## acetone adsorbed on TiN(111), with a full layer of O in the places of the next N, non-dissociative adsorption, θ = 1.08 nm⁻²
r2SCAN+rVV10 results
remark: an idealized termination; a bond of the surface opens
shortest O-Ti bond length between adsorbate and surface: 1.96 Å
largest adsorption-induced change in C-O bond length: 0.048 Å
largest change in C-C bond length on adsorption: -0.032 Å